{"formula": "V10Ge7", "sg": "#162", "case": "Ge-site Al (6-fold site), 7.14% Al", "xc": "DFT (LDA)", "DOS within ~0.4 eV of EF [states/eV per atom]": 0.823}
{"formula": "Ti2Rh", "sg": "#139", "case": "Rh-site Ta, 1 in 9", "xc": "DFT-r2SCAN", "substitution energy E_sub [eV]": 2.84}
{"formula": "FeCoPt", "sg": "I4mm", "case": "(100) surface, 5.3 Å film", "xc": "DFT-r2SCAN", "workfunction [eV]": 4.68}
{"formula": "Al6S2OSe6", "sg": "#44", "xc": "DFT-PBEsol", "ΔEf [eV/atom]": -1.06}
{"formula": "Co3NiPt4", "sg": "P1", "xc": "DFT-r2SCAN", "volume per atom [Å^3/atom]": 13.3}
{"formula": "IrRhZnSi", "sg": "#216", "xc": "DFT-HSE06", "DOS within ~0.2 eV of EF [states/eV per atom]": 0.290, "mean magnitude of the group velocity on the Fermi surface [10⁵ m/s]": 5.299}
{"formula": "In4N2PSb", "sg": "#38", "xc": "DFT-HSE06", "DOS within ~0.4 eV of EF [states/eV per atom]": 0.126}
{"formula": "Y4IrTe3", "sg": "#65", "case": "Y-site La (next to 2 Ir and 4 Te), 1 in 16", "xc": "optB88-vdW", "remark": "doubtful: it includes the strain energy of another functional's geometry", "substitution energy E_sub [eV]": -0.08}